Computed values

gas-phase dissociative electron attachment e⁻ + MoO2(OEt) → MoO(OEt)⁻ + O
functional: B2GP-PLYP-D3(BJ)//ωB97X-D3(BJ)
remark: not checked against measurements
thermochemical threshold energy at 0 K: 5.65 eV

the gas-phase dissociative electron attachment e⁻ + CF → C⁻ + F
functional: ωB97M-V//ωB97X-D3(BJ)
remark: not checked against measurements
thermochemical threshold energy at 0 K: 4.42 eV